First-principles data

1. Cu6GaSn (P-6m2), Hg substituting for Ga, 1 in 6: DFT (r2SCAN) substitution energy 0.67 eV
2. YPtBi (F-43m, #216), Ni incorporated on the Pt sublattice (Ni_Pt), 1 in 8: DFT-PBE (remark: doubtful: it includes the strain energy of another functional's geometry) substitution energy 1.13 eV
3. ScAgP2S6 (P-31c), La substituting for Sc, 1 in 4: MACE-MPA-0+D3(BJ) (machine-learned potential) substitution energy -0.16 eV
4. ordered Mg0.25Cd0.5Zn0.25O (P3m1, #156), In incorporated on the Cd sublattice (In_Cd) (site 1 of 2), 1 in 8: PET-OMat-S (machine-learned potential) substitution energy -0.68 eV
5. GeC3O8 (C2), B substituting for C (site 2 of 2), 1 in 6: MACE-MPA-0 (machine-learned potential) substitution energy -3.48 eV
6. Mn6Ni16P7 (Fm-3m, #225), Cl incorporated on the P sublattice (Cl_P) (site 1 of 2), 1 in 7: DFT (LDA) (remark: doubtful: it includes the strain energy of another functional's geometry) substitution energy 3.48 eV
7. LiFeP (P4/nmm, #129), As incorporated on the P sublattice (As_P), 1 in 8: DFT-PBEsol substitution energy 0.78 eV
8. ordered Sn0.125Ge0.875 (R3m, #160), Sb incorporated on the Ge sublattice (Sb_Ge) (site 6 of 7), 1 in 28: PET-OMAD-S (machine-learned potential) substitution energy 0.53 eV
9. Au2PbP2 (Cmcm, #63), Sb incorporated on the Pb sublattice (Sb_Pb), 1 in 6: DFT-PBEsol substitution energy 0.02 eV
10. MoSeTe (P-6m2, #187), As incorporated on the Se sublattice (As_Se), 1 in 8: r2SCAN+rVV10 (remark: doubtful: it includes the strain energy of another functional's geometry) substitution energy 1.29 eV
11. Al2CS (R3m), P substituting for C, under -2% of biaxial strain in the (0001) plane (on the ordered crystal's own axes), 1 in 7: DFT (LDA) substitution energy -0.62 eV
12. WGeSi (I4mm, #107), Mn incorporated on the W sublattice (Mn_W), 1 in 9: PET-OMat-S (machine-learned potential) substitution energy 0.32 eV